[r²SCAN+rVV10] Hg7In32TcSe24 (P1), (-111) surface: surface energy = 0.41 J/m2
[DFT-r2SCAN] Bi3Ba (C2/m), (100) facet: surface energy = 0.40 J/m2